First-principles data

r²SCAN gives IrRuNbMg (F4̄3m) a ratio of absorption cross-section to particle volume for a small sphere suspended in water at wavelengths of 400 to 700 nm of 6.8 μm²/μm³ and a ratio of absorption cross-section to particle volume for a small sphere suspended in water at wavelengths of 700 to 1350 nm of 2.7 μm²/μm³.

r²SCAN+rVV10 predicts that Bi₂Ac₄N₂S (C2/m) has a ratio of absorption cross-section to particle volume for a small sphere suspended in water at wavelengths of 400 to 700 nm of 6.8 μm²/μm³ and a ratio of absorption cross-section to particle volume for a small sphere suspended in water at wavelengths of 700 to 1350 nm of 2.4 μm²/μm³.

r²SCAN predicts that Ag₃CuBa₄ (Pmm2) has a ratio of absorption cross-section to particle volume for a small sphere suspended in water at wavelengths of 400 to 700 nm of 37 μm²/μm³ and a ratio of absorption cross-section to particle volume for a small sphere suspended in water at wavelengths of 700 to 1350 nm of 7.8 μm²/μm³.

r²SCAN gives Mg₁₂Sc (I4/mmm) a ratio of absorption cross-section to particle volume for a small sphere suspended in water at wavelengths of 400 to 700 nm of 7.8 μm²/μm³ and a ratio of absorption cross-section to particle volume for a small sphere suspended in water at wavelengths of 700 to 1350 nm of 2.5 μm²/μm³.

r²SCAN gives InPdLa (Pnma) a ratio of absorption cross-section to particle volume for a small sphere suspended in water at wavelengths of 400 to 700 nm of 18 μm²/μm³ and a ratio of absorption cross-section to particle volume for a small sphere suspended in water at wavelengths of 700 to 1350 nm of 4.6 μm²/μm³.

r²SCAN predicts that In₅Ag₂Sr (Immm) has a ratio of absorption cross-section to particle volume for a small sphere suspended in water at wavelengths of 400 to 700 nm of 12 μm²/μm³ and a ratio of absorption cross-section to particle volume for a small sphere suspended in water at wavelengths of 700 to 1350 nm of 2.5 μm²/μm³.

r²SCAN gives Nb5Sb4 (I4/m) a ratio of absorption cross-section to particle volume for a small sphere suspended in water at wavelengths of 400 to 700 nm of 13 μm²/μm³ and a ratio of absorption cross-section to particle volume for a small sphere suspended in water at wavelengths of 700 to 1350 nm of 4.9 μm²/μm³.

r²SCAN gives Ba2ScCmO6 (Fm-3m) a ratio of absorption cross-section to particle volume for a small sphere suspended in water at wavelengths of 400 to 700 nm of 5.0 μm²/μm³ and a ratio of absorption cross-section to particle volume for a small sphere suspended in water at wavelengths of 700 to 1350 nm of 14 μm²/μm³.

r²SCAN gives RuWVNb (F4̄3m) a ratio of absorption cross-section to particle volume for a small sphere suspended in water at wavelengths of 400 to 700 nm of 8.8 μm²/μm³ and a ratio of absorption cross-section to particle volume for a small sphere suspended in water at wavelengths of 700 to 1350 nm of 2.4 μm²/μm³.

r²SCAN gives RuNi₂Ti (P4/mmm) a ratio of absorption cross-section to particle volume for a small sphere suspended in water at wavelengths of 400 to 700 nm of 7.8 μm²/μm³ and a ratio of absorption cross-section to particle volume for a small sphere suspended in water at wavelengths of 700 to 1350 nm of 2.7 μm²/μm³.

r²SCAN predicts that Ru₃MoSc₂ (Cmmm) has a ratio of absorption cross-section to particle volume for a small sphere suspended in water at wavelengths of 400 to 700 nm of 9.1 μm²/μm³ and a ratio of absorption cross-section to particle volume for a small sphere suspended in water at wavelengths of 700 to 1350 nm of 3.2 μm²/μm³.

r²SCAN predicts that BaHg (Pm-3m) has a ratio of absorption cross-section to particle volume for a small sphere suspended in water at wavelengths of 400 to 700 nm of 46 μm²/μm³ and a ratio of absorption cross-section to particle volume for a small sphere suspended in water at wavelengths of 700 to 1350 nm of 6.8 μm²/μm³.

r²SCAN+rVV10 predicts that CuZnTe2 (I-42d) has a ratio of absorption cross-section to particle volume for a small sphere suspended in water at wavelengths of 400 to 700 nm of 6.5 μm²/μm³ and a ratio of absorption cross-section to particle volume for a small sphere suspended in water at wavelengths of 700 to 1350 nm of 31 μm²/μm³.

r²SCAN predicts that Al₃RuY₂ (P6₃/mmc) has a ratio of absorption cross-section to particle volume for a small sphere suspended in water at wavelengths of 400 to 700 nm of 14 μm²/μm³ and a ratio of absorption cross-section to particle volume for a small sphere suspended in water at wavelengths of 700 to 1350 nm of 4.6 μm²/μm³.

r²SCAN gives HfTiSbAs (P63mc) a ratio of absorption cross-section to particle volume for a small sphere suspended in water at wavelengths of 400 to 700 nm of 13 μm²/μm³ and a ratio of absorption cross-section to particle volume for a small sphere suspended in water at wavelengths of 700 to 1350 nm of 5.8 μm²/μm³.

r²SCAN predicts that SnPd₄Ca₂Ge₃ (P4̄m2) has a ratio of absorption cross-section to particle volume for a small sphere suspended in water at wavelengths of 400 to 700 nm of 36 μm²/μm³ and a ratio of absorption cross-section to particle volume for a small sphere suspended in water at wavelengths of 700 to 1350 nm of 3.9 μm²/μm³.

r²SCAN gives CrB2 (P63/mmc) a ratio of absorption cross-section to particle volume for a small sphere suspended in water at wavelengths of 400 to 700 nm of 9.6 μm²/μm³ and a ratio of absorption cross-section to particle volume for a small sphere suspended in water at wavelengths of 700 to 1350 nm of 5.6 μm²/μm³.

r²SCAN gives Y₆As₂PS₃ (C2/m) a ratio of absorption cross-section to particle volume for a small sphere suspended in water at wavelengths of 400 to 700 nm of 8.6 μm²/μm³ and a ratio of absorption cross-section to particle volume for a small sphere suspended in water at wavelengths of 700 to 1350 nm of 31 μm²/μm³.

r²SCAN predicts that IrMg₂Sr (Cmcm) has a ratio of absorption cross-section to particle volume for a small sphere suspended in water at wavelengths of 400 to 700 nm of 20 μm²/μm³ and a ratio of absorption cross-section to particle volume for a small sphere suspended in water at wavelengths of 700 to 1350 nm of 7.5 μm²/μm³.

r²SCAN predicts that AgMgSn2Se4 (P2/m) has a ratio of absorption cross-section to particle volume for a small sphere suspended in water at wavelengths of 400 to 700 nm of 7.6 μm²/μm³ and a ratio of absorption cross-section to particle volume for a small sphere suspended in water at wavelengths of 700 to 1350 nm of 6.1 μm²/μm³.

r²SCAN gives CrBa₃N₃ (P6₃/m) a ratio of absorption cross-section to particle volume for a small sphere suspended in water at wavelengths of 400 to 700 nm of 11 μm²/μm³ and a ratio of absorption cross-section to particle volume for a small sphere suspended in water at wavelengths of 700 to 1350 nm of 4.9 μm²/μm³.

r²SCAN predicts that TcLaSi (P4/nmm) has a ratio of absorption cross-section to particle volume for a small sphere suspended in water at wavelengths of 400 to 700 nm of 14 μm²/μm³ and a ratio of absorption cross-section to particle volume for a small sphere suspended in water at wavelengths of 700 to 1350 nm of 6.5 μm²/μm³.

r²SCAN gives Y3Pd4Ge4 (Immm) a ratio of absorption cross-section to particle volume for a small sphere suspended in water at wavelengths of 400 to 700 nm of 22 μm²/μm³ and a ratio of absorption cross-section to particle volume for a small sphere suspended in water at wavelengths of 700 to 1350 nm of 8.0 μm²/μm³.

r²SCAN predicts that Sc2Ni2Si (Immm) has a ratio of absorption cross-section to particle volume for a small sphere suspended in water at wavelengths of 400 to 700 nm of 18 μm²/μm³ and a ratio of absorption cross-section to particle volume for a small sphere suspended in water at wavelengths of 700 to 1350 nm of 5.9 μm²/μm³.

r²SCAN predicts that Ga₂Ir₂TaTiLi₂ (P4̄m2) has a ratio of absorption cross-section to particle volume for a small sphere suspended in water at wavelengths of 400 to 700 nm of 7.4 μm²/μm³ and a ratio of absorption cross-section to particle volume for a small sphere suspended in water at wavelengths of 700 to 1350 nm of 0.97 μm²/μm³.

r²SCAN predicts that Pt₆PdIr (P4/mmm) has a ratio of absorption cross-section to particle volume for a small sphere suspended in water at wavelengths of 400 to 700 nm of 9.9 μm²/μm³ and a ratio of absorption cross-section to particle volume for a small sphere suspended in water at wavelengths of 700 to 1350 nm of 1.8 μm²/μm³.

r²SCAN predicts that Ni₃Ta₂B₂ (Cmmm) has a ratio of absorption cross-section to particle volume for a small sphere suspended in water at wavelengths of 400 to 700 nm of 13 μm²/μm³ and a ratio of absorption cross-section to particle volume for a small sphere suspended in water at wavelengths of 700 to 1350 nm of 3.8 μm²/μm³.

r²SCAN gives CsCl-type ZnDy a ratio of absorption cross-section to particle volume for a small sphere suspended in water at wavelengths of 400 to 700 nm of 16 μm²/μm³ and a ratio of absorption cross-section to particle volume for a small sphere suspended in water at wavelengths of 700 to 1350 nm of 6.2 μm²/μm³.

r²SCAN predicts that In₈AgLa₂ (P4/mmm) has a ratio of absorption cross-section to particle volume for a small sphere suspended in water at wavelengths of 400 to 700 nm of 16 μm²/μm³ and a ratio of absorption cross-section to particle volume for a small sphere suspended in water at wavelengths of 700 to 1350 nm of 3.4 μm²/μm³.

r²SCAN gives Au₈Ag₂Ta (Immm) a ratio of absorption cross-section to particle volume for a small sphere suspended in water at wavelengths of 400 to 700 nm of 14 μm²/μm³ and a ratio of absorption cross-section to particle volume for a small sphere suspended in water at wavelengths of 700 to 1350 nm of 3.8 μm²/μm³.

r²SCAN predicts that Sn₂Al₂Sr₂Ba (Immm) has a ratio of absorption cross-section to particle volume for a small sphere suspended in water at wavelengths of 400 to 700 nm of 12 μm²/μm³ and a ratio of absorption cross-section to particle volume for a small sphere suspended in water at wavelengths of 700 to 1350 nm of 3.9 μm²/μm³.

r²SCAN gives IrRu (P6̄m2) a ratio of absorption cross-section to particle volume for a small sphere suspended in water at wavelengths of 400 to 700 nm of 6.3 μm²/μm³ and a ratio of absorption cross-section to particle volume for a small sphere suspended in water at wavelengths of 700 to 1350 nm of 2.9 μm²/μm³.